Computed values

When Pd5Ag2Sn (space group I4/mmm) is calculated with DFT (r2SCAN), the ratio of the second-largest to the largest principal plasma energy is 0.97, the solar absorptance of a flat surface is 33 %, the visible light transmittance of a film 10 nm thick is 25 %, the −ε1/ε2 at 633 nm is 0.49, the optical reflectivity at a wavelength of 633 nm is 65 % and the reflectance difference between polarizations at 633 nm is 6 points. We ran DFT (r2SCAN) on B2 NiSi and found that its ratio of the second-largest to the largest principal plasma energy is 1, its solar absorptance of a flat surface is 34 %, its visible light transmittance of a film 200 nm thick is 0.00 %, its −ε1/ε2 at 555 nm is 0.78, its optical reflectivity at a wavelength of 555 nm is 67 % and its reflectance difference between polarizations at 555 nm is 0 points. We ran r²SCAN+rVV10 on Nb2CuAl3 (space group R-3m) and found that its ratio of the second-largest to the largest principal plasma energy is 0.89, its solar absorptance of a flat surface is 44 %, its visible light transmittance of a film 10 nm thick is 20 %, its −ε1/ε2 at 633 nm is 0.00, its optical reflectivity at a wavelength of 633 nm is 54 % and its reflectance difference between polarizations at 633 nm is 5 points. When Y10Sn3Te3 (space group P-62m) is calculated with r²SCAN+rVV10, the ratio of the second-largest to the largest principal plasma energy is 0.70, the solar absorptance of a flat surface is 53 %, the visible light transmittance of a film 10 nm thick is 33 %, the −ε1/ε2 at 633 nm is 0.00, the optical reflectivity at a wavelength of 633 nm is 46 % and the reflectance difference between polarizations at 633 nm is 1 points.